Simulation summary

compound  case  method  remark  result
a free-standing (101) film of 8 cation layers cut from polar orthorhombic (Pca21) ZrO2  polar axis c, with 3 × (O added as a peroxide) on each face per 37 Å² cell  r²SCAN+rVV10  not checked against measurements  cation interlayer relaxation Δd_7,8 vs. bulk (counted from the P+ surface) -2.4 %
M-phase (P21/c) Hf₀.₅Zr₀.₅O₂ (111) film with 10 layers of metal ions and vacuum on both sides  alternating Hf and Zr planes, bare surfaces  r²SCAN+rVV10  this method missed its lab check  cation layer 7–8 spacing change vs. bulk (layer 1 on the higher-E_vac side) 0.1 %; cation layer 8–9 spacing change vs. bulk (layer 1 on the higher-E_vac side) 0.2 %; cation layer 9–10 spacing change vs. bulk (layer 1 on the higher-E_vac side) -0.2 %
slab model of the orthorhombic Pca21 HfO₂ (101) surface (free-standing, 12 cation layers)  polar axis along c, 1×2 supercell, 1 O²⁻ transferred from the negative to the positive surface per 73 Å²  r²SCAN+rVV10  not checked against measurements  cation interlayer relaxation Δd_7,8 vs. bulk (counted from the P+ surface) -0.4 %; cation interlayer relaxation Δd_8,9 vs. bulk (counted from the P+ surface) 0.2 %; cation interlayer relaxation Δd_9,10 vs. bulk (counted from the P+ surface) -0.4 %; cation interlayer relaxation Δd_10,11 vs. bulk (counted from the P+ surface) 3.7 %; cation interlayer relaxation Δd_11,12 vs. bulk (counted from the P+ surface) -8.3 %